Calculated properties

orthorhombic BeSiN2 (space group Pna21)
functional: r2SCAN
optical permittivity ε_opt: 4.27
lowest optic-mode frequency ω_opt,min: 304 1/cm
maximum phonon frequency ω_max at Γ (with NAC): 1105 1/cm
Pekar factor 1/ε∞ − 1/ε_0: 0.116